First-principles data

According to the study of doping limits (r²SCAN, against HSE06's band edges), Ba2ZrSnO6 (P4/mmm, #123) has a p-type doping limit above the valence-band top of 0.81 eV and a n-type doping limit below the conduction-band bottom of -0.63 eV.
According to hybrid DFT (HSE06), RbGa3O5 (P212121, #19) has a calculated band gap of 4.2 eV.
According to DFT (r2SCAN), La2Be2SiO7 (C2/c) has a calculated band gap of 4.7 eV.
At the DFT (r2SCAN) level, MnFeCo6 (Amm2, #38) shows a magnetic moment of 2.2 μB per atom.
According to DFT (r2SCAN), Ti3Os4Ge (Im-3m, #229) has a magnetic moment of 0.0 μB per atom.
According to DFT (r2SCAN), Li8Sr8Mg2Ga8Al13SiN31 (P1, #1) has a shear modulus of 84 GPa and a Young's modulus of 206 GPa.
According to DFT (r2SCAN), a (11-22)-oriented Hf10Ga7 surface (P-31m, #162) has a work function of 4.1 eV.
At the r²SCAN+rVV10 level, the (010) surface of ThNi3 (Cmcm) (no spin) shows a surface energy of 1.0 J/m².